Simulation summary

We ran AM05 on the Lu-Y-Bi compound LuY5Bi6 (space group #12) and found that its DOS within ~0.4 eV of EF is 0.174 states/eV per atom.

When NaRuO3 (space group P21/m) is calculated with DFT-PBEsol, the V/N is 11.9 Å3/atom.

When lithium lutetium palladium germanide (LiLuPdGe) (space group #216) is calculated with DFT-r2SCAN, the minimum optical phonon frequency ω_min at the Γ point (imaginary modes negative) is 141.2 cm⁻¹.

We ran HSE06+D3(BJ) on C13H9NSe (space group #19) and found that its calculated energy gap is 3.27 eV.

When the Zr-Ru-Rh compound Zr4RuRh (space group #123) is calculated with LDA+SOC, the DOS within ~0.2 eV of EF is 0.825 states/eV per atom.

When CdBi2O6 (space group P-31m) is calculated with PBEsol+U, the DOS within ~0.2 eV of EF is 0.307 states/eV per atom.

We ran MACE-MPA-0+D3(BJ) (machine-learned potential) on potassium mercury titanium selenide (K2HgTiSe4) (space group #121) and found that its bulk modulus is 25 GPa.

We ran DFT-PBEsol on the Ni-Au compound Ni3Au (space group #139) and found that its formation energy is 0.09 eV atom⁻¹.